Simulation summary

According to HSE06, a Tc interstitial (Tcᵢ) in c-silicon (charge -1, spin 1, about Td symmetry, nucleus: Si with 4 Si at 2.35 to 2.36 Å, 8.17 Å from the atom with the most spin, mean of 12 alike) (remark: sensitive to the k-mesh; the isotropic part lacks core polarization) has a weakest principal silicon-29 hyperfine coupling of -2.23 MHz, an intermediate-magnitude principal value of the ²⁹Si hyperfine tensor of -2.25 MHz and a largest-magnitude principal value of the ²⁹Si hyperfine tensor of -2.83 MHz.